First-principles data

| formula | symmetry | functional | a-axis length [Å] | unit cell dimension b [Å] | cell parameter along the c axis [Å] |
|---|---|---|---|---|---|
| Sn4Ge2Se3Te3 | Pm | r2SCAN meta-GGA | 7.366 | 4.257 | 11.11 |